Simulation summary

Na2Sr2PbO5 (space group P-1); DFT-r2SCAN; ΔH_f: -2.06 eV/atom